Hf₂TaNbSi₂ (No. 71) / HISS / volume 17.6 Å³/atom